L12 CrPt3 (Pm-3m), +0.75% biaxial strain in the (110) plane / r2SCAN / magnetic moment per atom 0.76 μB per atom [lab value: unstrained CrPt3 (Cu3Au type, Pm-3m): saturation moment per atom 0.545 μB (0 K, ordered state)]
MgVO3 (Cmcm), -1% uniaxial strain along [001] / rSCAN / magnetic moment per atom 0.20 μB per atom